formula	symmetry	case	method	remark	result
wurtzite GaN	P6_3mc	Fe_Ga–N_i center, charge +2, spin 2, about C1 symmetry, nucleus: Ga with 4 N at 1.94 to 1.97 Å, 3.26 Å from the atom with the most spin	PBEsol on HSE06 geometries	may be spin-contaminated; the isotropic part lacks core polarization	isotropic ⁶⁹Ga hyperfine coupling a 8.99 MHz; axial ⁶⁹Ga hyperfine coupling b (A∥ = a + 2b) 1.78 MHz
Ge(100)-(2×1) with one SH and one H on each dimer (SH all on the same side of the row) and adsorbed SiH2Cl2	-	molecular adsorption, coverage 0.78 nm⁻²	r²SCAN+rVV10	-	shortest nonbonded distance from adsorbate Si to surface S 3.53 Å; largest change in Si-Cl bond length on adsorption 0.014 Å; largest change in Si-H bond length on adsorption -0.007 Å
amorphous In-Zn oxide (In:Zn = 1:2)	-	O atom (bonded to 1 In and 3 Zn; 2.98 Å from the defect) at an O vacancy with one H 3.9 Å away (charge -1; as H on metal; the missing O was bonded to 1 In and 3 Zn; the metals nearest to the vacant site are In at 1.7 Å, Zn at 1.8 Å, In at 2.4 Å, In at 2.5 Å and Zn at 3.2 Å)	r2SCAN	such values missed their lab check; a learned potential made the glass; it may ionize in a larger cell; metals trap two of the electrons, and in HSE06 such forms are almost never as stable as charge +1; includes a lasting rearrangement of the glass	quadrupole coupling C_Q of ¹⁷O -1.40 MHz; field-gradient asymmetry η 0.17
Zn2SnO4 (P4122) doped with 3.1×10^21 cm^-3 Ge on Sn sites (25% substitution)	-	periodic dopants in charge state q = 0, undoped lattice parameters from r2SCAN, w/o SOC	LAK on r²SCAN geometries	not checked against measurements	shift on doping of the lowest level into which the valence band edge splits -0.021 eV; spectral weight of the lowest level into which the valence band edge splits 22 %; shift on doping of the second-lowest level into which the valence band edge splits 0.030 eV; spectral weight of the second-lowest level into which the valence band edge splits 51 %; shift on doping of the third-lowest level into which the valence band edge splits 0.088 eV; spectral weight of the third-lowest level into which the valence band edge splits 24 %
c-BN	-	Be_B–H_i center, charge -1, spin 1/2, about C3v symmetry, nucleus: N with 4 B at 1.55 to 1.57 Å, 3.19 Å from the atom with the most spin, mean of 3 alike	DD-PBE0 on HSE06 geometries	this charge is never the stable one	isotropic ¹⁴N hyperfine coupling a 7.04 MHz; axial ¹⁴N hyperfine coupling b (A∥ = a + 2b) 0.48 MHz; quadrupole coupling eQVzz/h of ¹⁴N -0.29 MHz; net spin on the atom (in its Voronoi cell) 0.008 electrons
(101)-oriented alpha-cristobalite SiO2 with 4.9 Q3 Si-OH surface sites per nm²	-	band of the symmetric Si-C stretch of CH3 bonded to Si (mixed with the symmetric Si-O stretch of O bonded to two Si; one mode per cell) at the reacting site before the step O-SiMe3* + SiH(NMe2)3 → O-SiH(NMe2)2* + SiMe3(NMe2) (earlier: SiMe3(NMe2) binds at O-H and loses NMe2 as HNMe2), 1.6 nm² supercell	PBEsol	such values missed their lab check in r2SCAN+rVV10; less sure, as it couples to atoms that were held	harmonic wavenumber 586 cm-1
wurtzite Zn0.67Mg0.33O:Al with 4.17% cation-site substitution and 2.08% of cation sites vacant for charge compensation	-	cell and ions relaxed to zero stress, single Zn29Mg16Al2O48 SQS cell	HSE06 on r²SCAN+rVV10 geometries	this method missed its lab check	calculated band gap (counting any defect levels) 2.83 eV
the gas-phase ligand exchange TaH3F2 + AlH3 → TaH4F + AlH2F	-	-	ωB97X-D3(BJ)	-	reaction entropy at 298 K and 1 bar 27.9 J/(mol K); zero-point contribution to the reaction enthalpy -2.1 kJ/mol